First-principles data

compound & case & theory & remark & quadrupole coupling C_Q of ⁶⁷Zn [MHz] \\
\hline
amorphous gallium zinc oxide with an atomic Ga:Zn ratio of 1:5 & Zn atom (bonded to 4 O at 1.89 to 2.08 Å), defect-free, quenched sample 6 & LAK on r²SCAN geometries & such values missed their lab check; a learned potential made the glass & -26.8 \\